We ran r2SCAN+U on K2CrHCl4 (P4/mmm) and found that its net magnetic moment is 0.00 μB per atom.
When Tl$_3$VO$_4$ (thallium(I) orthovanadate) (No. 217) is calculated with r2SCAN+rVV10, the net magnetic moment is 0.00 μB per atom.
When Na2MnCl4 (Pbam) is calculated with r2SCAN+rVV10, the net magnetic moment is 0.00 μB per atom.
We ran r2SCAN+rVV10 on LiCl·H2O (Pmm2) and found that its net magnetic moment is 0.00 μB per atom.
When LaSeS (No. 12) is calculated with DFT (r2SCAN), the net magnetic moment is 0.00 μB per atom.
We ran hybrid DFT (HSE06) on MgPbF$_6$ (No. 148) and found that its net magnetic moment is 0.00 μB per atom.
When SrAl$_2$O$_7$B$_2$ (No. 155) is calculated with hybrid DFT (HSE06), the net magnetic moment is 0.00 μB per atom.
We ran r2SCAN+U on quadruple perovskite Fe$_4$Cu$_3$DyO$_{12}$ (remark: 4f moments left out) and found that its net magnetic moment is 0.00 μB per atom.
We ran DFT (r2SCAN) on Pt$_3$Na$_6$H$_{10}$ (No. 69) and found that its net magnetic moment is 0.00 μB per atom.
We ran DFT (r2SCAN) on CuSnO$_3$ (copper stannate) (No. 2) and found that its net magnetic moment is 0.00 μB per atom.
When AgLi$_2$B$_2$ (No. 166) is calculated with DFT (r2SCAN), the net magnetic moment is 0.00 μB per atom.
We ran DFT (r2SCAN) on CuTe (copper monotelluride) (No. 63) and found that its net magnetic moment is 0.00 μB per atom.
We ran r2SCAN+rVV10 on tetragonal palladium sulfide and found that its net magnetic moment is 0.00 μB per atom.
We ran DFT (r2SCAN) on Cd$_2$Pt$_2$Mg$_3$Sc$_5$ (No. 216) and found that its net magnetic moment is 0.00 μB per atom.
We ran DFT (r2SCAN) on MnLiCl$_3$ (No. 2) and found that its net magnetic moment is 0.50 μB per atom.
When ZrGa$_2$S$_4$ (No. 156) is calculated with r2SCAN+rVV10, the net magnetic moment is 0.00 μB per atom.
When Ba2NbRhSe6 (P-3m1) is calculated with DFT (r2SCAN), the net magnetic moment is 0.00 μB per atom.
When DyLiS$_2$ (No. 186) is calculated with r2SCAN+rVV10 (remark: 4f moments left out), the net magnetic moment is 0.00 μB per atom.
When RbLi3TiS4 (P2) is calculated with r2SCANh, the net magnetic moment is 0.00 μB per atom.
We ran DFT (r2SCAN) on wurtzstannite MnCu$_2$GeSe$_4$ and found that its net magnetic moment is 0.00 μB per atom.
When CrSrHO$_2$ (No. 123) is calculated with DFT (r2SCAN), the net magnetic moment is 0.00 μB per atom.
When LiHSO$_4$ (lithium hydrogen sulfate) (No. 14) is calculated with r2SCAN+rVV10, the net magnetic moment is 0.00 μB per atom.
We ran DFT (r2SCAN) on α-rubidium azide (No. 140) and found that its net magnetic moment is 0.00 μB per atom.
We ran r2SCAN+U on RuMnO$_4$ (No. 13) and found that its net magnetic moment is 0.17 μB per atom.
We ran r2SCAN+rVV10 on Mn$_2$NiP$_3$O$_9$F$_3$ (No. 36) and found that its net magnetic moment is 0.00 μB per atom.
When TaTiCa$_2$O$_6$ (No. 14) is calculated with DFT (r2SCAN), the net magnetic moment is 0.00 μB per atom.
We ran r2SCAN+rVV10 on Tl$_4$Na$_2$SCl$_4$ (No. 128) and found that its net magnetic moment is 0.00 μB per atom.
When Os$_2$Cr$_2$V (No. 139) is calculated with DFT (PBE), the net magnetic moment is 0.00 μB per atom.
When Ba2YHO3 (P4/nmm) is calculated with DFT (r2SCAN), the net magnetic moment is 0.00 μB per atom.
We ran r2SCAN+rVV10 on Fe$_5$GeTe$_2$ (No. 8) and found that its net magnetic moment is 0.00 μB per atom.
We ran DFT (r2SCAN) on Be$_2$ZrSi$_2$ (No. 164) and found that its net magnetic moment is 0.00 μB per atom.
We ran DFT (r2SCAN) on BeNbB (No. 51) and found that its net magnetic moment is 0.00 μB per atom.